## CsRbClI (R3m), (11-20) surface, 5.1 Å film
MACE-MPA-0+D3(BJ) (machine-learned potential) results
specific surface energy: 0.26 J/m2

## B$_{2}$FeNi (010) (Pmn2$_{1}$), 10.2 Å thin film
PBEsol results
specific surface energy: 2.81 J/m2

## MgCd4STe4 (Cm), (010) surface, 9.1 Å film
r2SCAN results
specific surface energy: 0.29 J/m2

## Co$_{2}$CuTa (11-20) (P3m1), 8.0 Å thin film
PET-OMat-S (machine-learned potential) results
specific surface energy: 1.50 J/m2

## beta-silicon nitride (0001), 7.3 Å thin film
MS2 results
remark: doubtful: it includes the strain energy of another functional's geometry
specific surface energy: 2.98 J/m2
expt.: Si3N4 (phase not stated): mean surface energy 1.8 J/m² (clean powder surface)

## N$_{2}$ScY (110) (P4/mmm), 14.1 Å thin film
PET-OMat-S (machine-learned potential) results
specific surface energy: 0.92 J/m2

## CdHgS$_{4}$Zn$_{2}$ (11-20) (P3m1), 8.0 Å thin film
PBE results
specific surface energy: 0.23 J/m2

## N$_{3}$Sc$_{2}$Y (110) (I4/mmm), 6.9 Å thin film
PBE results
remark: doubtful: it includes the strain energy of another functional's geometry
specific surface energy: 1.02 J/m2